Calculated properties

compound; space group; system; method; remark; result
Mo4SeTe7; P3m1; +1% uniaxial strain along [1-100], other dimensions held; LDA; doubtful: the gap is so narrow that the bands may be inverted; hole effective mass (harmonic mean over directions) 1.152 m_e
FeOsBi2I2; P2/m; +1.5% biaxial strain in the (100) plane; PBEsol; -; "a 5.742 angstrom; cell parameter along the b axis 3.852 angstrom; unit cell dimension c 6.581 angstrom; density 10.50 g/cm³; average nearest-neighbor distance 2.618 angstrom; distance from iron to the closest atom in its first coordination shell 2.556 angstrom"
TlPbI3; Pm-3m, #221; -; PET-MAD-S 1.6 (machine-learned potential); without LO-TO splitting; highest Γ-point phonon frequency 93 cm⁻¹
HfFe6Ge6-type LuMn6Sn6; -; -; r²SCAN; -; net magnetization 1.35 μ_B/atom